compound	space group	system	functional	remark	result
interstitial hydrogen in amorphous indium gallium oxide (In:Ga = 2:1)	-	electron chemical potential at the CBM, ½H2 as the reservoir	DD-PBE0	a learned potential made the glass; not checked against measurements; some of its traps are shallow in r2SCAN, and may ionise in a larger cell	std. dev. of formation energy over sites, q = -1 0.41 eV
Ir(111) with a terrace Br coverage of 1.0 nm⁻²	-	etch step *IrBr + *Br → IrBr2(g) (the Ir is an adatom, and takes Br from the terrace), 1.02 nm² supercell	RPBE//r²SCAN+rVV10	not checked against measurements	ΔE_rxn (to adsorbed products) 0.12 eV
InGaZnO4 in the amorphous phase	-	O atom (bonded to 2 In, 1 Ga and 1 Zn; 3.26 Å from the defect) at interstitial H (charge -1; as a hydroxyl; nearest metals Zn at 2.2 Å, Ga at 2.2 Å, Ga at 2.6 Å, Zn at 2.8 Å and In at 3.1 Å)	r²SCAN	not checked against measurements; a learned potential made the glass; metals trap two of the electrons, and in HSE06 such forms are almost never as stable as charge +1; includes a lasting rearrangement of the glass; without the cell's charged background, about 0.2 eV higher per unit of positive charge; with the core hole its sign may differ	initial-state O 1s core-level binding energy shift relative to the O average in the defect-free film 0.05 eV; ΔE_B(O 1s, initial state) with respect to the same site in the defect-free cell -0.33 eV
isolated system of one neutral fluorine atom and one neutral cadmium atom	-	most stable electronic state found	scalar-relativistic r²SCAN	-	energy of the second-lowest electron configuration found relative to the lowest at r = 0.2 Å 0.24 eV; energy of the second-lowest electron configuration found relative to the lowest at r = 0.25 Å 0.08 eV; energy of the second-lowest electron configuration found relative to the lowest at r = 0.3 Å 0.01 eV; energy of the second-lowest electron configuration found relative to the lowest at r = 0.35 Å 0.26 eV; energy of the second-lowest electron configuration found relative to the lowest at r = 0.45 Å 0.29 eV; energy of the second-lowest electron configuration found relative to the lowest at r = 0.5 Å 0.85 eV
SiH4 on H-terminated 4H-SiC(0001), all top-layer Si dangling bonds capped by H	-	non-dissociative adsorption, θ = 1.02 nm⁻²	rev-vdW-DF2//r²SCAN+rVV10	not checked against measurements	E_slab+ads − E_slab − E_ads,free -0.14 eV
bare W(110)	-	reaction [C4H10O3P]* + MoOCl4 → Cl* + [C4H10O3P]MoOCl3* at a full inhibitor layer of butylphosphonic acid (bound by BuPO3H2 → PC4H10O3* + ½ H2; 5.4 per nm²), less one molecule per cell,, 1.48 nm² cell, gas at 10 Pa	transition-state theory on r²SCAN+rVV10	not checked against measurements; each molecule is taken to wait as the bound ion; from a constrained structure, not a true saddle; the adsorbed precursor is ionized, so this holds only at about one per cell; the reference layer relaxed to a lower form; with estimated vibrations	base-10 logarithm of the Arrhenius A factor for reaction from the adsorbed precursor state in s⁻¹ at 400 °C 11.8; log10 of the forward rate constant from the adsorbed state (s⁻¹) at 400 °C 2.8
zircon (ZrSiO4)	-	migration of the Mg interstitial, path: the lowest for long-range travel along one line, charge +2	GGA-PBEsol	not checked against measurements	E_mig 0.29 eV; pressure derivative of the migration barrier, dE_m/dP 1.4 Å³; biaxial strain sensitivity of the activation energy for migration, (001) plane, tension positive -50 meV/%; strain derivative of the migration barrier for uniaxial stress along [100] (tensile strain positive) -24 meV/%
one Cl atom replacing one O atom in amorphous In-Zn oxide (In:Zn atomic ratio 5:1)	-	threefold O site in the pristine host with Zn at 1.93 Å and In at 2.10 and 2.14 Å, E_F = E_C, ½Cl2 and ½O2 as references	HSE06 (relaxed in HSE06)	a learned potential made the glass; not checked against measurements; one site in one model; includes a lasting rearrangement of the glass	ΔE_f (charge -1) 3.24 eV
Mo(110) surface with a 1/2 ML (2×1) oxygen overlayer in threefold sites	-	surface Mo atom (bonded to O and 10 Mo, and to N of the adsorbate; 1.1 Å below the adsorbate-free surface's top heavy atom) beside the adsorbed product of the step NH3 → NH2* + H* (NH3 dissociates at a bond to H), 0.89 nm⁻² coverage	r²SCAN+rVV10	the product may have lower forms	d(Mo–O) 2.09 angstrom; shortest Mo–Mo bond length 2.60 angstrom; longest Mo–Mo bond 3.23 angstrom; bond length between surface Mo and adsorbate N 2.16 angstrom
CH3Cl adsorbed on hydroxylated α-Al2O3(0001), with 15.3 bridging OH per nm²	-	coverage 0.73 per nm², intact	r²SCAN+rVV10	-	E_def(surface) 0.03 eV; adsorbate strain energy (distortion/interaction analysis) 0.00 eV; interaction energy of the strained adsorbate and surface in the distortion/interaction analysis -0.42 eV; nonlocal dispersion contribution to the adsorption energy -0.16 eV; change in vibrational zero-point energy (ZPE) due to adsorption 0.03 eV; highest normal-mode wavenumber of the adsorbate in the harmonic approximation 3166 cm⁻¹
the reaction Si2H6* + F* → SiH3SiH2* + HF* on Si-terminated PtSi(011) (axes b < a < c)	-	-	rev-vdW-DF2	not checked against measurements	ΔE_r (each adsorbed species calculated separately) 0.81 eV
oxidative addition reaction MoBr4 + H2 → MoH2Br4 in the gas phase	-	-	r²SCAN-D4//ωB97X-D3(BJ)	the same calculation in ωB97M-V missed its lab check on activation energies; part of the path wasn't followed, so the barrier may be higher	ΔH‡ (298 K, singlet, vs. separated reactants) 154.6 kJ/mol
hydrolytic cleavage of the Si-C bond in aqueous SiF3-CH3 (a cluster representing a low-k OSG dielectric)	-	1 further explicit water, in pure water, associative path	r²SCAN-D4/SMD//B3LYP-D4	this method missed its lab check; the change with temperature is unreliable; a lower path may exist	common logarithm of the transition-state theory (TST) rate per bond per second in pure water at 80 °C -12.9; common logarithm of the transition-state theory (TST) rate per bond per second in pure water at 160 °C -9.6
monoclinic hafnium oxide	P21/c, #14	Li incorporated on the Hf sublattice (Li_Hf), BTE-RTA, T = 300 K, q = -3, n_def = 1e20 cm⁻³, carrier-phonon scattering not included	HSE06 (partly with r²SCAN force constants) + T-matrix and Boltzmann transport	the same calculation in r2SCAN missed its lab check on dopants that give free carriers; the defect's scattering is probably a little low; the host's anharmonic force constants fit less well than usual; rough, as an atom is too loosely held to be harmonic	phonon frequency f_50 at 50% of the accumulated κ_ph 2.1 THz; MFP below which phonons contribute 50% of the lattice thermal conductivity 29 nm
amorphous Ta2O5 with 4.7 OH per nm²	-	reaction [C2H5O]* + MoCl5 → Cl* + [C2H5O]MoCl4 at a full inhibitor layer of ethanol (bound by EtOH + OH* → C2H5O* + H2O; 4.7 per nm²), less one molecule per cell,, 1.27 nm² cell, gas at 10 Pa	transition-state theory on r²SCAN+rVV10	not checked against measurements; from a constrained structure, not a true saddle; in the adsorbed product the ligand only bridges to the surface; one patch of a glass that a learned potential made; the separated products may be too high; the slab has a lower form; the top may be a constrained point on the way into the layer; with estimated vibrations	base-10 logarithm of the per-site net rate in s⁻¹ at 250 °C, assuming no competing reactions 1.9; base-10 logarithm of the per-site net rate in s⁻¹ at 400 °C, assuming no competing reactions 1.3; base-10 logarithm of the per-site net rate in s⁻¹ at 550 °C, assuming no competing reactions 1.0
solid Mo(C11H19N2)2(NtBu)O (C11H19N2 has SMILES CC(C)(C)c1cc(C(C)(C)C)[n-]n1)	-	molecular crystal, space group P-1, 2 formula units per primitive cell	r²SCAN+rVV10//rev-vdW-DF2	the same calculation in rev-vdW-DF2 missed its lab check on differences between like compounds	ΔE_sub (static, no vibrations) 163.6 kJ/mol; approximate solid-to-gas enthalpy change at 298 K (static energy change − 2RT) 158.7 kJ/mol
Zn adatom on Rh(111)	-	-	rev-vdW-DF2	this method missed its lab check	chemisorption or physisorption energy (negative if bound) -1.69 eV; formation energy relative to Zn(s) -0.59 eV
OH/NiSi(010) adlayer (Ni/Si-terminated substrate, axes b < a < c)	-	supercell area of 1.16 nm²	RPBE//rev-vdW-DF2	not checked against measurements; lies above a mixture of thinner and denser layers in rev-vdW-DF2	E_form per adsorbate (mean, 3.5 nm⁻², reference states H2O(g), H2(g)) -0.93 eV; E_form per adsorbate (mean, 5.2 nm⁻², reference states H2O(g), H2(g)) -0.94 eV
a free-standing (211) film of 5 cation layers cut from antipolar orthorhombic (Pbca) Hf0.5Zr0.5O2	-	indexed on a 10.0 × 5.2 × 5.1 Å cell, Hf and Zr in alternate planes, with 8 H2O taken up on each face per 90 Å² cell	r²SCAN+rVV10	not checked against measurements; some molecules are loosely bound and turn easily; sensitive to the arrangement of H	average net Bader charge of H2O with 1 cation neighbor at the higher-vacuum-level surface 0.00 e
Ca-Si co-doped h-BN-like AlN (8.33% Ca, 8.33% Si of cation sites), constrained to be planar	-	lattice-matched in plane to wurtzite (0001), biaxially strained by 0%, one SQS supercell (Al40Ca4Si4N48)	GGA-PBEsol	not checked against measurements	unit-cell parameter a 3.149 angstrom; cell parameter c 4.462 angstrom
β-ZrF4 (-111) facet	-	reaction Zr* + F* + Ga(NMe2)3(g) → Zr(NMe2)* + GaF(NMe2)2(g) at a top Zr atom (originally bonded to 6 F), 1.80 nm² supercell	RPBE//r²SCAN+rVV10	not checked against measurements	energy of reaction for ligand uptake 0.16 eV
α-cristobalite SiO2(101) (4.9 single silanols/nm²)	-	ordered monolayer of the silanetriol C12H12O3Si (O-H* + R-Si(OH)3 → O-Si(OH)2R* + H2O, R = biphenyl-4-yl), packing density 2.45 molecules/nm², 1 per supercell	optB88-vdW on rev-vdW-DF2 geometries	this kind of calculation missed its lab check; such changes were mostly too negative; the silanes aren't cross-linked	change in work function after coating, taken as the vacuum-level step with band bending neglected -1.84 eV
asymmetric (-1 -1 0)/(-1 0 1) GB (θ = 95°) in TiSi with the FeB structure	-	-	PBEsol + Landauer transport	the same calculation in r2SCAN missed its lab check on pure metals' clean boundaries; may depend on the cell's size; may not be converged	area-specific resistance 5.54 fΩ m²; ⟨R⟩, average electron reflection probability 58.4 %; G/A (Landauer) 0.1054 ×10¹⁵ S/m²
gas-phase reaction Mo(OMe)6 + NH3 → Mo(NH2)(OMe)5 + MeOH	-	-	transition-state theory on ωB97M-V//PBE0-D3(BJ)	not checked against measurements; the barrier from the reactants' complex may be much higher	common logarithm of the pseudo-unimolecular rate constant in s⁻¹ at 200 °C with the co-reactant at 100 Pa -8.2; common logarithm of the pseudo-unimolecular rate constant in s⁻¹ at 300 °C with the co-reactant at 100 Pa -6.5; common logarithm of the pseudo-unimolecular rate constant in s⁻¹ at 400 °C with the co-reactant at 100 Pa -5.3
clean Ge(001)-(2×1) surface	-	reaction NH3(g) → NH2* + H* (dissociative adsorption) at neighbouring atoms of two dimers in one row (bare Ge and bare Ge), 2.56 nm² supercell	r²SCAN+rVV10	-	length of the newly formed N-Ge bond in the product 1.86 angstrom; length of the newly formed H-Ge bond in the product 1.53 angstrom
SiMe3(NMe2) adsorbed on hydroxylated bixbyite Y2O3(111), with 3.1 bridging OH per nm²	-	non-dissociative adsorption, θ = 0.52 nm⁻²	r²SCAN+rVV10	-	E_def(surface) 0.07 eV; adsorbate strain energy (distortion/interaction analysis) 0.13 eV; interaction energy of the strained adsorbate and surface in the distortion/interaction analysis -1.15 eV; nonlocal dispersion contribution to the adsorption energy -0.47 eV
gas-phase ligand exchange between NbBr5 and Al(CH3)2Cl to form NbBr4Cl and Al(CH3)2Br	-	-	ωB97X-D3(BJ)	-	ΔS of reaction at 1 bar and 298 K 6.3 J/(mol K); ΔZPE_rxn 0.4 kJ/mol
a-InGaZnO (In:Ga:Zn = 2:1:1)	-	In atom (bonded to 5 O; to 6 O without the defect; 2.60 Å from the defect) at an O vacancy (charge +2; the missing O was bonded to 2 In, 1 Ga and 1 Zn; nearest metals Zn at 2.2 Å, Ga at 2.4 Å, In at 2.4 Å, In at 2.6 Å and Zn at 3.5 Å)	r²SCAN	such values missed their lab check, which had only other elements; a learned potential made the glass	¹¹⁵In quadrupole coupling C_Q (eQV_zz/h) 287 MHz; η_Q 0.32
w-aluminum nitride	-	interstitial H atom (H_i), overall spin moment 0 μB when the defect charge is +1, 1 μB when it is 0, metastable arrangement when it is 0	r²SCAN + one-dimensional multiphonon theory with HSE06 coupling	one charge is never the lowest (negative U); from an extrapolated curve; near or past the s-wave limit, so it only shows fast capture; such values missed their lab check badly, and real capture can be far faster	σ_n (direct multiphonon, 300 K, q = +1) 8.7e-15 cm²
decomposition of Si2H6* to SiH3SiH2* + H* over silicon-terminated tetragonal MoSi2(112) with preadsorbed oxygen (12.1 atoms/nm²)	-	supercell area of 1.24 nm²	optB88-vdW//rev-vdW-DF2	the same calculation in rev-vdW-DF2 missed its lab check on clean surfaces' barriers; the layer has a lower arrangement that the search missed; the surface itself rearranges; may include a further rebuilding of the surface	E_a,app (from the gas-phase reactant) 0.52 eV
dissociation of adsorbed CH3C(CH2)NCHC into adsorbed CH2C(CH2)NCHC and an adsorbed H atom on Ni-terminated δ-Ni2Si(100) (axes b < a < c)	-	-	optB88-vdW//rev-vdW-DF2	not checked against measurements; the surface itself rearranges	ΔE_r (each adsorbed species calculated separately) 0.41 eV
monoclinic (P21/c) Hf0.5Zr0.5O2 with Eu on 6.25% of the cation sites and compensating vacancies on 1.56% of the O sites	-	stress-free, one quasi-random Hf15Zr15Eu2O63 cell	GGA-PBEsol	not checked against measurements	min(a_pc, b_pc, c_pc) 5.142 angstrom; length of the middle pseudocubic axis 5.214 angstrom; longest pseudocubic lattice constant 5.305 angstrom